a short-circuited Mo(110)/Hf<sub>0.5</sub>Zr<sub>0.5</sub>O<sub>2</sub>(001)/Mo(110) capacitor with a polar Pca2_1 film (t = 8 cation layers, cation-ordered, Mo (bcc) strained to lattice-match the film, abrupt monodomain model, P = 0 for cubic fluorite, 1/2 excess F per outermost cation site at the upper interface) was studied in LDA on r²SCAN+rVV10 geometries (remark: not checked against measurements; such voltages were far off in lab checks, mostly with the wrong sign), where its built-in bias from the top-minus-bottom electron barrier difference at zero electric displacement equals 0.01 V. the short-circuited TiN(111)/Pca2_1-ZrO<sub>2</sub>(001)/TiN(111) heterostructure with each electrode terminated by its Ti plane (8 cation planes thick, rock-salt TiN strained to fit the film, abrupt single-domain model, polarization counted from cubic fluorite, with 1/2 F added for each outermost cation at its top interface) was studied in r²SCAN+rVV10 (remark: not checked against measurements; a band edge is near the Fermi level in r2SCAN+rVV10, so carriers may spill into the film; electrons in the film probably pin an interface's barrier; such voltages were far off in lab checks, mostly with the wrong sign), where its built-in bias from the top-minus-bottom electron barrier difference at zero electric displacement equals 0.25 V. a short-circuited Ru(0001)/HfO<sub>2</sub>(111)/Ru(0001) capacitor with a polar Pca2_1 film (6 cation planes thick, hcp Ru strained to fit the film, abrupt single-domain model, polarization counted from cubic fluorite, with 1/2 O removed and 1/2 N added for each outermost cation at its top interface) was studied in TASK on r²SCAN+rVV10 geometries (remark: not checked against measurements; such voltages were far off in lab checks, mostly with the wrong sign), where its built-in bias from the top-minus-bottom electron barrier difference at zero electric displacement equals -0.24 V. Within r²SCAN+rVV10, a wurtzite AlN(0001) capacitor with Ru(0001) electrodes under short-circuit boundary conditions (8 cation planes thick, hcp Ru strained to fit the film, abrupt single-domain model, with 1/3 N added for each outermost cation at its top interface) (remark: not checked against measurements; such voltages were far off in lab checks, mostly with the wrong sign) is found to have a built-in bias from the top-minus-bottom electron barrier difference at zero electric displacement of -0.41 V. a wurtzite Al<sub>0.67</sub>Sc<sub>0.33</sub>N(0001) film sandwiched between two Mo(110) electrodes under short-circuit boundary conditions (8 cation planes thick, ordered alloy with zigzag chains of the rarer cation, bcc Mo strained to fit the film, abrupt single-domain model, with Sc in place of all the outermost cations at its top interface) was studied in PBEsol on r²SCAN+rVV10 geometries (remark: not checked against measurements; carriers spilled into the film in r2SCAN+rVV10, so barriers and fields reflect a pinned band edge, not the interface; such voltages were far off in lab checks, mostly with the wrong sign), where its built-in bias from the top-minus-bottom electron barrier difference at zero electric displacement equals -0.28 V. Within PBEsol on r²SCAN+rVV10 geometries, a short-circuited W(110)/Hf<sub>0.5</sub>Zr<sub>0.5</sub>O<sub>2</sub>(001)/W(110) capacitor with a polar Pca2_1 film (8 cation planes thick, ordered alloy, bcc W strained to fit the film, abrupt single-domain model, polarization counted from cubic fluorite, with 1/2 O added and 1/2 H added for each outermost cation at its top interface) (remark: not checked against measurements; such voltages were far off in lab checks, mostly with the wrong sign) is found to have a built-in bias from the top-minus-bottom electron barrier difference at zero electric displacement of -0.10 V. a metal-ferroelectric-metal stack of (111)-oriented Pca2_1 Hf<sub>0.5</sub>Zr<sub>0.5</sub>O<sub>2</sub> and Ir(111) electrodes at zero bias (6 cation planes thick, ordered alloy, fcc Ir strained to fit the film, abrupt single-domain model, polarization counted from cubic fluorite, with 1/2 H added for each outermost cation at its top interface) was studied in PBEsol on r²SCAN+rVV10 geometries (remark: not checked against measurements; such voltages were far off in lab checks, mostly with the wrong sign), where its built-in bias from the top-minus-bottom electron barrier difference at zero electric displacement equals -0.09 V. a short-circuited W(110)/HfO<sub>2</sub>(001)/W(110) capacitor with a polar Pca2_1 film (8 cation planes thick, bcc W strained to fit the film, abrupt single-domain model, polarization counted from cubic fluorite, with 1/2 N added for each outermost cation at its top interface) was studied in LDA on r²SCAN+rVV10 geometries (remark: not checked against measurements; such voltages were far off in lab checks, mostly with the wrong sign), where its built-in bias from the top-minus-bottom electron barrier difference at zero electric displacement equals -0.08 V.